At the r²SCAN level, InGa₂Sb₃ (I4̄m2, #119) (at 1 GPa) shows a lattice constant a of 4.406 Å, a c of 18.75 Å, a density of 5.654 g/cc, a mean nearest-neighbour distance of 2.679 Å, a minimum distance from Ga to its nearest neighbors of 2.656 Å and a maximum first-shell bond length around gallium of 2.662 Å.